According to DFT-r2SCAN, YBO3 (yttrium borate) (space group R32) has a heat of formation of -3.3 eV atom⁻¹.

According to r²SCAN+D3, Bi2ScS4Cl (space group C2/m) has a net spin moment of 0.0 μB per atom.

At the r²SCAN+U+rVV10 level, FeI3 (iron(III) iodide) (space group C2/m) shows a largest atom-resolved magnetic moment of 3.77 Bohr magnetons, a spontaneous magnetization of 0.00 T and an E(lowest non-FM order) − E(FM) of -70 meV per magnetic atom.

According to DFT-r2SCAN, BaNi3As3 (barium nickel arsenide) (space group Pm-3n) has a heat of formation of -0.6 eV atom⁻¹.

According to DFT-r2SCAN, KRhSn (space group P213) has an atomic volume of 29 A^3/atom.

According to r²SCAN+rVV10, Cs3Ni2O5 (cesium nickel oxide) (space group Cm) has an atomic volume of 23 A^3/atom.

In experiments on Ca3Al2O6 (Pa-3), the formation enthalpy is -3556.4 kJ/mol, or -3.3509 eV/atom (298 K). At the r²SCANh level, Ca3Al2O6 (tricalcium aluminate) (space group R-3c) shows a heat of formation of -3.2 eV atom⁻¹.

At the DFT-PBE level, KBe(BH4)H2 (space group P21) shows a net spin moment of 0.0 μB per atom.

Experimentally, AgBiS2 (matildite, P-3m1) has a density of 6.9 g/cm³. At the DFT-r2SCAN level, AgBiS2 (silver bismuth sulfide) (space group Fd-3m) shows a mass density of 7.07 g/cm³, a decomposition energy (negative if stable) of 10 meV atom⁻¹ and a cohesion energy of 3.07 eV atom⁻¹.

According to DFT-r2SCAN, Na2CaCu2As2 (sodium calcium copper arsenide) (space group Pm) has a mass density of 3.67 g/cm³ and a cohesion energy of 3.10 eV atom⁻¹.

According to DFT-PBE, Sr2CoH5 (strontium cobalt hydride) (space group I4mm) has a calculated minimum direct band gap of 0.41 eV.

According to DFT-r2SCAN, Sc4N2S3 (space group Pnna) has a mass density of 3.27 g/cm³, a decomposition energy (negative if stable) of 109 meV atom⁻¹ and a cohesion energy of 5.92 eV atom⁻¹.

According to DFT-PBE, GdFe4Ga2Al6 (space group Immm) has a heat of formation of -0.4 eV atom⁻¹.

At the an independent-particle absorption spectrum (r²SCAN, shifted to HSE06's gap) level, Cs2ScAlS4 (cesium scandium aluminum sulfide) (space group C2/c) (gap: HSE06, wavelength: 589, thickness: 500) shows a calculated energy of the absorption threshold above the fundamental gap of 0.14 eV, a n(589 nm) of 2.03 and a birefringence (λ = 589 nm) of 0.024.

According to r²SCAN+rVV10, RbPbCl3 (rubidium lead trichloride) (space group Pnma) has an atomic volume of 30 A^3/atom.

According to r²SCAN+rVV10, Zn2P2S6 (zinc phosphorus trisulfide) (space group C2) has an energy per unit area required to peel a layer from the bulk of 15.8 meV Å⁻².

Experiment gives CaO2H2 (P-3m1) a cohesive energy of 2097.9 kJ/mol (298 K, enthalpy of atomisation at 298.15 K). Experiment gives CaO2H2 (portlandite, P-3m1) a density of 2.3 g/cm³. At the DFT-PBE level, CaO2H2 (space group Pmn2_1) shows a mass density of 1.70 g/cm³, a decomposition energy (negative if stable) of 61 meV atom⁻¹ and a cohesion energy of 4.36 eV atom⁻¹.

According to DFT-r2SCAN, the La-Al compound La3Al (space group Cmcm) has a heat of formation of -0.2 eV atom⁻¹.

At the DFT-r2SCAN level, Ca2MoO4 (calcium molybdenum oxide) (space group C2/m) (element: Li) shows a mean binding energy of lithium atoms occupying interstitial voids of 1.14 eV atom⁻¹, an average Li insertion potential vs. Li metal of 1.14 V, a volumetric strain ΔV/V0 due to filling with Li of -3.6 %, a moles of Li atoms taken up per mole of host formula units of 1 and an energy above competing phases after full Li insertion of 139 meV atom⁻¹.

At the DFT-PBEsol level, RbVSe2 (rubidium vanadium selenide) (space group Fddd) shows an atomic volume of 29 A^3/atom.

At the r²SCAN+rVV10 level, BiIO4 (space group C2/m) shows a heat of formation of -0.8 eV atom⁻¹.

At the DFT-r2SCAN level, YbNi4Au (space group F-43m) shows an atomic volume of 14 A^3/atom.

At the DFT-r2SCAN level, RbTlAlF5 (rubidium thallium aluminum fluoride) (space group P-6m2) shows a calculated band gap of 5.1 eV.

According to constrained RPA (on PBEsol's bands without spin), VP2O7 (space group C2/c) has an ion-to-ion electron-transfer cost over the orbitals' spread due to hopping of 18.50, a cRPA U/W ratio of the frontier d bands of 20.94 and a constrained-RPA on-site interaction U for the frontier d manifold of 4.9 eV.